Simulation summary

r²SCAN ΔSCF on r²SCAN+rVV10 geometries run on clean anatase TiO2(101) surface, surface Ti atom (bonded to 5 O, and to I of the adsorbate; 0.8 Å below the adsorbate-free surface's top heavy atom; one of 2 alike) beside intact adsorbed SiH2I2, coverage = 0.86/nm2 (remark: its lab check passed, but had no case like this; its calibration, in a metal, may not carry over; at best metastable, as a reacted form is lower; less sure for a transition metal in a compound) finished: core-level Ti 2p3/2 binding energy (from the vacuum level of the adsorbate-free surface, calibrated to one measured line) = 463.25 eV